| crystal | space group | functional | theoretical smallest direct gap [eV] |
|---|---|---|---|
| Y3ScO6 | R3 | HSE06 | 6.261 |